First-principles data

At the DFT-r2SCAN level, TiH (titanium monohydride) (C2/m) shows a magnetic moment of 0.00 μB/atom.
According to DFT-PBE, K₃PO₄ (tripotassium phosphate) (Cmc2₁) has a magnetic moment of 0.00 μB/atom.
At the DFT-r2SCAN level, AgMn₃CrSe₅ (silver manganese chromium selenide) (R3m) (remark: the magnetic order is undecided) shows a magnetic moment of 0.80 μB/atom.
At the DFT-r2SCAN level, γ-tantalum oxynitride shows a magnetic moment of 0.00 μB/atom.